Computed values

Ga1 In1 O4 Zn1 (R3m, #160), Sb_Ga center, ordered host, defect in charge state 0 by r2SCAN meta-GGA (remark: rough, as an atom is too loosely held to be harmonic) => bond-stretching force constant k between Sb and its nearest O neighbor 9.5 eV/Å², Sb–O stretching force constant for the 2nd to 3rd nearest O atoms 6.3 eV/Å², Sb–O stretching force constant for the 4th nearest O atom 4.1 eV/Å², Sb–O stretching force constant for the 5th nearest O atom 4.7 eV/Å²